DFT results

With rev-vdW-DF2, we obtain for *MoO2Br2 → *MoO2Br + *Br on t-MoSi2(112) (tetragonal phase, Si-terminated) a Mo-Br distance in the transition state (breaking bond) of 3.33 Å, a magnitude of the transition state's imaginary frequency (rigid slab) of 42 cm-1, a net Bader charge on the adsorbate in the transition state of -2.69 e and a zero-point correction to the forward barrier of -0.02 eV.